Calculated properties

When TS-4 in the aqueous H3PO4 etching of HfO2, modelled as Hf-O bond cleavage in the Hf(OH)3-OHf(OH)3 cluster (2 further explicit waters, etchant at 1 mol/L, a path on which the metal first binds the new group; at this point: Hf-O forms) is calculated with B3LYP-D4/C-PCM, the Hf–O distance to the leaving group is 2.140 Å, the imaginary frequency magnitude is 87 cm-1, the forming Hf–O bond distance is 3.064 Å and the ∠(forming bond, bond to LG) is 78 degrees.